First-principles data

HSE gives La₆InGe₂ (space group P6̄2m, No. 189) a calculated energy gap of 0.00 eV.